DFT results

HSE06@PBE gives chalcopyrite silver gallium sulfide(110) (I4̄2d) (film 8.2 angstroms in thickness) a valence band maximum below the vacuum level of 6.8 eV.
PBE+D3 gives the (11-20) surface of 15R-ZnS (R3m) (7.6 Å film) a valence band maximum below the vacuum level of 6.0 eV. Measurements on ZnS (phase not stated) find an ionisation energy of 7.5 eV.